{"formula": "K3NaU2S6", "sg": "C2/m", "xc": "DFT-HSE06", "computed band gap [eV]": 2.42}